Simulation summary

r2SCAN meta-GGA predicts that Cs5Co9CuAs10 (space group P-1) has a formation energy of -0.4 eV per atom.
r²SCAN+rVV10 predicts that CuBe2BS4 (space group I-4) has a formation energy of -0.8 eV per atom.
r²SCAN+U gives iron dioxide (FeO2) (space group I-42d) a formation energy of -1.0 eV per atom.
r²SCAN+rVV10 predicts that GaAl3As4 (space group Pmn21) has a formation energy of -0.6 eV per atom.
r2SCAN meta-GGA predicts that ZrWRe2N6 (space group C2221) (no spin) has a formation energy of -0.8 eV per atom.
r2SCAN meta-GGA gives LaAg8Sn4 (space group I4/mcm) a formation energy of -0.1 eV per atom.
HSE06 hybrid DFT predicts that Na2WO3(TeO3) (space group P213) has a formation energy of -1.7 eV per atom.
r²SCAN+rVV10 gives Rb6Ag3O2 (space group P321) a formation energy of -0.5 eV per atom.
r²SCAN+rVV10 predicts that cubic BaCl2 (space group Fm-3m) has a formation energy of -3.0 eV per atom. When BaCl2 (Pnma) is measured, the formation enthalpy is -855 kJ/mol, or -2.954 eV/atom (298 K).
r²SCAN+U gives K2Fe(SeO3)2 (space group R-3m) a formation energy of -1.5 eV per atom.
r2SCAN meta-GGA predicts that Nb2CoB2 (space group P4/mbm) has a formation energy of -0.7 eV per atom.
r2SCAN meta-GGA predicts that BiNbMo4O16 (space group Pma2) has a formation energy of -2.1 eV per atom.
r²SCAN+rVV10 gives MgAgSn (space group F-43m) a formation energy of -0.2 eV per atom.
DFT (PBEsol) gives Zr4B4BiS (space group P-6m2) a formation energy of -1.0 eV per atom.
r2SCAN meta-GGA predicts that Sr2PdO3 (space group Immm) has a formation energy of -2.3 eV per atom.
r2SCAN meta-GGA gives Li2PtSi3 (space group P6_3/mmc) a formation energy of -0.5 eV per atom.
r2SCAN meta-GGA gives Na2Au (space group Fm-3m) a formation energy of -0.2 eV per atom.
r2SCAN meta-GGA predicts that ZnAl3SiN5 (space group P222_1) has a formation energy of -1.3 eV per atom.
r2SCAN meta-GGA gives KTP-type KGa(PO4)F a formation energy of -2.6 eV per atom.
r²SCAN+rVV10 gives BBi (space group F-43m) a formation energy of 0.8 eV per atom.
HSE06 hybrid DFT predicts that Li5Ag3Ti4O12 (space group C2/m) has a formation energy of -2.3 eV per atom.
r2SCAN meta-GGA predicts that Mg3Zn3Mn2Mo7ON14 (space group P3m1) has a formation energy of -0.8 eV per atom.
optB86b-vdW predicts that 1T-rhodium ditelluride (space group P-3m1) has a formation energy of -0.4 eV per atom.
r²SCAN+U gives LiMnF3 (space group Pc) a formation energy of -3.0 eV per atom.
r²SCAN+rVV10 gives ordered SnTe0.75Se0.25 (space group Pm) a formation energy of -0.3 eV per atom.
r2SCAN meta-GGA predicts that CaBeBCN (space group P4/mbm) has a formation energy of -0.8 eV per atom.
r2SCAN meta-GGA gives LiCu12Al16 (space group I-43m) a formation energy of -0.1 eV per atom.
r²SCAN+rVV10 gives BeAlAsSe (space group Pmn2_1) a formation energy of -0.7 eV per atom.
r2SCAN meta-GGA gives Ag2AuGe2Si3P6 (space group I-42m) a formation energy of -0.2 eV per atom.
r2SCAN meta-GGA predicts that Ba2ZnF6 (space group I4/mmm) has a formation energy of -3.7 eV per atom.
r2SCAN meta-GGA gives LaTaO4 (space group C2/c) a formation energy of -3.5 eV per atom.
r2SCAN meta-GGA gives YIr4Sn3Sb9 (space group P1) a formation energy of -0.4 eV per atom.